Computed values

Formula & Space group & Functional & Cell volume per atom [Å³ per atom] \\
\hline
AsCa$_{12}$Ga$_{11}$N$_{36}$Si$_{12}$ & P1 & DFT (r2SCAN) & 12.1 \\